First-principles data

According to HSE, interstitial H near the interface of nitrided SiO2 on the polar faces of 4H-SiC (0.2 Å into the amorphous SiO2 from interface 2, the C face, (000-1), of 4H-SiC against nitrided SiO2, bonded to 1 N at charge +1, bonded to 1 C at charge -1) (remark: one site in one model; a metastable level; includes a wider rearrangement of the stack; its rebonding leaves an atom further out short of a bond; this method missed its lab check) has a defect level (+1/0) above EV of 4H-SiC of 1.79 eV, an energy of the 4H-SiC CBM above the +1/0 transition level of 1.35 eV, a Fermi level above the amorphous SiO2 VBM at which charge states +1 and 0 have equal formation energy of 4.06 eV, a depth of the (+1/0) defect level below the conduction band edge of amorphous SiO2 of 3.41 eV, a defect level (0/-1) above EV of 4H-SiC of 1.50 eV and an energy of the 4H-SiC CBM above the 0/-1 transition level of 1.64 eV.